We ran DFT-PBEsol on orthorhombic Pca2_1 HfO<sub>2</sub> doped with Sn on 3.12% of the cation sites, with uncompensated vacancies on 3.12% of the O sites (unstressed, one Hf<sub>31</sub>SnO<sub>62</sub> special quasi-random structure, single-domain, long axis labelled 1, positive 3 along the polarization relative to the fluorite parent phase) (remark: not checked against measurements) and found that its elastic tensor component C<sub>11</sub> is 366 GPa, its elastic tensor component C<sub>22</sub> is 369 GPa, its elastic tensor component C<sub>33</sub> is 373 GPa, its elastic tensor component C<sub>23</sub> is 122 GPa, its elastic tensor component C<sub>13</sub> is 111 GPa and its elastic tensor component C<sub>12</sub> is 139 GPa.